Simulation summary

## AB-type thermal Ru ALD on Ru(10-15) (A = Ru(dmpd)(EtCp), B = H2), doses: 10 Pa for 2 s then 100 Pa for 10 s, with 5 s purges, dmpd: 2,4-dimethylpentadienyl
a mean-field microkinetic model on rev-vdW-DF2 (worse than guessing on published processes) results
remark: this model missed its lab check; every site acts as a step edge in the model; the precursor already loosens a ligand as it lands; the model has no sink for the precursor's carbon, so any that stays limits growth; no growth of Ru, with solid C favoured; that may be false, as this functional puts deposition too far uphill
net GPC (Ru, 100 °C): 0.00 atoms/nm²
net GPC (Ru, 300 °C): 0.024 atoms/nm²
net GPC (Ru, 400 °C): 0.070 atoms/nm²